DFT results

formula & space group & method & result \\
\hline
Mg$_3$NiPd$_2$ & P4/mmm, #123 & r2SCAN & ε$_2$^inter(0.5 eV) 55; ε$_2$^inter(0.75 eV) 24; ε$_2$^inter(1 eV) 17; ε$_2$^inter(1.25 eV) 15; ε$_2$^inter(1.5 eV) 14; ε$_2$^inter(2 eV) 9.6 \\
Li$_2$ZnSi & P6$_3$/mmc, #194 & r2SCAN & ε$_2$^inter(0.5 eV) 1.8; ε$_2$^inter(0.75 eV) 0.54; ε$_2$^inter(1 eV) 0.24; ε$_2$^inter(1.25 eV) 1.5; ε$_2$^inter(1.5 eV) 3.3; ε$_2$^inter(2 eV) 4.8 \\
ScMg2Pt & F-43m & r2SCAN & ε$_2$^inter(0.5 eV) 22; ε$_2$^inter(0.75 eV) 11; ε$_2$^inter(1 eV) 21; ε$_2$^inter(1.25 eV) 28; ε$_2$^inter(1.5 eV) 20; ε$_2$^inter(2 eV) 9.8 \\
CaMg$_2$Pt & Cmcm, #63 & r2SCAN & ε$_2$^inter(0.5 eV) 70; ε$_2$^inter(0.75 eV) 40; ε$_2$^inter(1 eV) 25; ε$_2$^inter(1.25 eV) 21; ε$_2$^inter(1.5 eV) 16; ε$_2$^inter(2 eV) 9.6 \\
CaAu$_4$Zn$_2$Ga & R$\bar{3}$m, #166 & r2SCAN & ε$_2$^inter(0.5 eV) 59; ε$_2$^inter(0.75 eV) 64; ε$_2$^inter(1 eV) 47; ε$_2$^inter(1.25 eV) 29; ε$_2$^inter(1.5 eV) 20; ε$_2$^inter(2 eV) 17 \\
ErSi$_2$ (erbium disilicide) & Cmcm, #63 & r2SCAN & ε$_2$^inter(3 eV) 12; ε$_2$^inter(5 eV) 11 \\
LaNiIn$_4$ & Cmcm, #63 & r2SCAN & ε$_2$^inter(3 eV) 14; ε$_2$^inter(5 eV) 7.4 \\
ScMgCu$_4$Sn$_2$ & P4/mmm, #123 & r2SCAN & ε$_2$^inter(0.5 eV) 28; ε$_2$^inter(0.75 eV) 24; ε$_2$^inter(1 eV) 27; ε$_2$^inter(1.25 eV) 34; ε$_2$^inter(1.5 eV) 42; ε$_2$^inter(2 eV) 28 \\
Cu4Sn2S5 & R-3m & r2SCAN & ε$_2$^inter(3 eV) 16; ε$_2$^inter(5 eV) 8.8 \\
ZrNb$_2$Ru & Immm, #71 & r2SCAN & ε$_2$^inter(0.5 eV) 32; ε$_2$^inter(0.75 eV) 24; ε$_2$^inter(1 eV) 34; ε$_2$^inter(1.25 eV) 41; ε$_2$^inter(1.5 eV) 42; ε$_2$^inter(2 eV) 33 \\
Co$_2$RhSi$_2$ & P4/mbm, #127 & r2SCAN & ε$_2$^inter(3 eV) 10; ε$_2$^inter(5 eV) 8.9 \\
SrIr3Si2 & Imma & r2SCAN & ε$_2$^inter(3 eV) 11; ε$_2$^inter(5 eV) 6.0 \\